DFT results

We ran r²SCAN on TaNbW [Fmm2] and found that its formation energy is 0.0 eV/atom.
When Ba4Cu2Si21 [Ama2] is calculated with r²SCAN, the formation energy is -0.2 eV/atom.
We ran r²SCAN on CrPdPt6 [P4/mmm] and found that its formation energy is -0.2 eV/atom.
When MnCdMgCl6 [#102] is calculated with r²SCAN+U, the formation energy is -1.7 eV/atom.
When MnBaSe3 [#11] is calculated with r²SCAN+rVV10, the formation energy is -1.3 eV/atom.
When CeKSe2 [#166] is calculated with r²SCAN+rVV10, the formation energy is -2.0 eV/atom.
When LaCa6Te8 [#225] is calculated with r²SCAN+rVV10, the formation energy is -1.8 eV/atom.
We ran r²SCAN on Li3FrCl4 [#63] and found that its formation energy is -2.1 eV/atom.
We ran r²SCAN on AuCu2Pd2 [#12] and found that its formation energy is -0.1 eV/atom.
When Ti6VGa [Amm2] is calculated with r²SCAN, the formation energy is -0.1 eV/atom.
When Ba3Cu2O6 [I4/mmm] is calculated with r²SCAN, the formation energy is -1.9 eV/atom.
When PtCo2 [#62] is calculated with r²SCAN, the formation energy is -0.1 eV/atom.
We ran r²SCAN on SnAgSr [#44] and found that its formation energy is -0.6 eV/atom.
We ran r²SCAN on Y3Au8Al3 [C2/m] and found that its formation energy is -0.8 eV/atom.
We ran r²SCAN on CoHf3B7 [#63] and found that its formation energy is -0.8 eV/atom.
When K5GaSn2 [P21/m] is calculated with r²SCAN, the formation energy is -0.3 eV/atom.